Calculated properties

RPBE run on F diffusion along the Σ3 (111)[1-10] symmetric tilt grain boundary in fcc Cu (remark: the same calculation in r2SCAN missed its lab check) finished: segregation energy from the energetically most favorable site in bulk copper (negative if exothermic) = 0.00 eV
ωB97M-V//r2SCAN+rVV10 run on AlN(10-10), with one NH2 on each top Al and one H on each top N, reaction N-H* + SiCl4 → N-SiCl3* + HCl (first ligand exchange), 0.93 nm² cell (remark: r2SCAN+rVV10 missed its lab check on barriers; the saddle may be that of another motion) finished: Ea from the adsorbed state = 0.61 eV, ETS relative to separated reactants = -0.46 eV, reverse barrier from an intermediate = 0.51 eV, effective energy barrier including the desorption step (largest climb from any state to any later state) = 0.82 eV
DFT (r2SCAN) run on cubic AuAl₂ in Fm3̄m, cubic, fluorite structure, (111)[112̄] shear, other stress components relaxed finished: linear-elastic shear modulus = 34 GPa
ωB97X-D3(BJ) run on RhCl(CO)₂···PH₃ precursor complex on the gas-phase oxidative-addition pathway to RhH(PH₂)Cl(CO)₂, spin-zero state finished: entropy difference ΔS vs. free reactants (298 K, 1 bar) = -154.4 J/(mol K), sum of Hirshfeld atomic charges Σq over the fragment from reactant 1 = -0.23 e
DD-PBE0 on HSE06 geometries run on monoclinic Ga₂O₃, substitutional mercury impurity at the gallium site, charge +1, spin 1, on the Ga site with 6 O at a mean 2.00 Å, about Cs symmetry, nucleus: O with 3 Ga at 1.89 to 2.08 Å and 1 Hg at 2.20 Å, 2.2 Å from the atom with the most spin, mean of 2 alike finished: ¹⁷O Fermi contact term = -21.9 MHz, axial component of the ¹⁷O hyperfine tensor, (A∥ − A_iso)/2 = -16.7 MHz, oxygen-17 quadrupole coupling constant (QCC) = -3.09 MHz, net unpaired spin inside the atomic Voronoi polyhedron = 0.189 electrons
LAK on r2SCAN geometries run on amorphous phase of In-Ga-Zn-O with 1:4:1 cation stoichiometry, O atom (bonded to 3 Ga; 3.06 Å from the defect) at interstitial H (charge -1; as a hydroxyl; nearest metals Ga at 2.4 Å, Ga at 2.4 Å, Ga at 2.5 Å, In at 2.6 Å and Ga at 2.8 Å) (remark: such values missed their lab check; a learned potential made the glass; metals trap two of the electrons, and in HSE06 such forms are almost never as stable as charge +1; includes a lasting rearrangement of the glass) finished: C_Q (e²qQ/h) of ¹⁷O = 5.83 MHz
DFT (r2SCAN) run on 4H-SiC, substitutional oxygen impurity at the carbon site neighboring a substitutional phosphorus impurity at the silicon site, 4H polytype, charge +2, Cs symmetry, atom: the defect's P, with 3 C as neighbours finished: on-site IFC along the stiffest principal axis (rest of the lattice fixed) = 30.6 eV/Å², intermediate principal value of the onsite force-constant tensor Φii (all other atoms clamped) = 30.6 eV/Å², lowest eigenvalue of the single-atom Hessian (all other atoms frozen) = 12.7 eV/Å²
DFT-PBEsol run on rutile TiO2 with 1 Y for Ti and 1 V for Ti in 16 formula units, lowest arrangement found, stress-free, space group Cm, the ideal rutile cell's axes a ≤ b (remark: the same calculation in r2SCAN+rVV10 missed its lab check; the rutile cell can't hold a distortion that may lower it; the cell is polar, so this may be a frozen ferroelectric's response; its symmetry isn't settled; undoped rutile TiO2 comes out much too soft) finished: polar soft-mode frequency ωSM along a = -4 cm^-1, frequency of the b-polarised soft phonon = -4 cm^-1, soft phonon frequency for polarization along c = 67 cm^-1, relative weight of the soft mode in the phonon part of the permittivity (E ∥ a) = 0.47, soft-mode fraction of the ionic dielectric constant along b = 0.47, ratio of the soft-mode dielectric strength to the ionic permittivity along c = 0.29
HSE06 ΔSCF on r2SCAN+rVV10 geometries run on (101) surface of α-cristobalite SiO₂ with a single-silanol density of 4.9 nm⁻², W atom (in Cl3HW; bonded to H and 3 Cl, and to 2 O of the surface) of the adsorbed product of the step O-WCl4* + AlHMe2 → O-WHCl3* + AlMe2Cl (earlier: WCl5 binds at O-H and loses Cl as HCl), areal coverage of 0.61 per square nanometer (remark: not checked against measurements; the product may have lower forms; less sure, as electrons probably drifted into a level that the hole pulls down; about the mean of a spin-split line; less sure for a transition metal in a compound) finished: shift in W 4f7/2 core ionisation energy relative to tungsten attached to 6 F in WF₆ gas = -5.63 eV
HSE06 on r2SCAN+rVV10 geometries run on antiparallel bilayer of CdI₂-structured ZnCl₂ atop GaS in the AbbA BaC stacking order, atomic planes listed from the bottom, A/B/C for anions, layers strained to share one in-plane unit cell (remark: not checked against measurements) finished: energy of the top of the valence band measured from the vacuum level on the upper side, at 0.27 of the distance from Γ to K = -6.744 eV, proportion of the valence-band-edge state localised in layer 1 from the bottom = 97 %, proportion of the valence-band-edge state localised in layer 2 from the bottom = 3 %, M-point conduction-band minimum (CBM) measured from the upper-surface vacuum level = -3.469 eV, layer-projected weight of the conduction band minimum (CBM) on layer 1 from the bottom = 99 %, layer-projected weight of the conduction band minimum (CBM) on layer 2 from the bottom = 1 %
r2SCAN on HSE06 geometries run on beta-Si₃N₄, silicon-on-nitrogen antisite neighboring a silicon-on-nitrogen antisite, charge -1, spin 1/2, on the N site with 3 Si at a mean 1.73 Å and the N site with 3 Si at a mean 1.73 Å, about C1 symmetry, nucleus: Si with 4 Si at 2.17 to 2.25 Å, part of the defect, 3.31 Å from the atom with the most spin (remark: this charge is never the stable one) finished: net unpaired spin inside the atomic Voronoi polyhedron = 0.005 electrons
r2SCAN+rVV10//rev-vdW-DF2 run on the reaction HCHO* → HCO* + H* on Ru(0001) precovered with 1.9 (Cp) per nm², 1.59 nm² cell (remark: the same calculation in rev-vdW-DF2 missed its lab check on clean surfaces' barriers; a reactant or product has no intact minimum) finished: activation energy (Ea) relative to the adsorbed reactant state = 0.23 eV
r2SCAN+rVV10 run on glassy ZrSiO₄, reaction Zr-O + NH3 → Zr-NH2 + H-O of one molecule with one Zr-O bond, representative Zr–O bond of 2.24 Å, attacked Zr 6-coordinated by O, leaving O bonded to 1 Si and 2 Zr at 106° and 129° to the bond, reactant complex with the molecule alongside (remark: a learned potential made the glass; other bonds change too) finished: Bader charge on the attacked Zr atom = 2.65 e, Bader charge q(O) of the leaving atom = -1.52 e, AIM charge on the nitrogen atom from the reactant molecule = -1.23 e, net Bader charge on the transferring H = 0.44 e
rev-vdW-DF2 run on Si(110) surface with all other sites capped by H, band of the bend of GeH bonded to Ge and two Si (2 modes per cell) at the reacting site after the step SiH2Cl2(g) → SiHCl2* + H* (at two bonded surface atoms (bare Ge and bare Ge)), 1.3 nm² surface cell (remark: not checked against measurements; the product may have lower forms) finished: out-of-plane IR intensity per cell = 0.9 km/mol
ωB97X-D3(BJ) run on protonolysis reaction Hf(CH₃O)₄(g) + N₂H₄(g) → Hf(NH₂NH)(CH₃O)₃(g) + CH₃OH(g) finished: r(Hf–N) for the bond formed in the first product = 2.06 Å, MBO of the newly formed Hf–N bond in product 1 = 1.16, Hirshfeld atomic charge of hafnium in product 1 = 0.79 e, r_H–O (new bond in product 2) = 0.96 Å, Mayer bond order of the new H-O bond in the second product = 0.98
LAK ΔSCF on r2SCAN geometries run on monoclinic HfO2(010) between Mo(110) electrodes, Mo atom (bonded to 2 O at 2.16 to 2.27 Å and 9 Mo at 2.66 to 3.24 Å; bonded to the added O; in the electrode's outer plane) at interstitial O (1.5 Å outside the electrode's outer plane) in a stack (remark: atoms' shifts narrowly missed their lab check; one small model of the interface) finished: Mo 3d5/2 CEBE (zero at EF, scale calibrated to one measured line) = 228.38 eV, Mo 3d core-level shift relative to the mean binding energy inside the defect-free electrode = 0.20 eV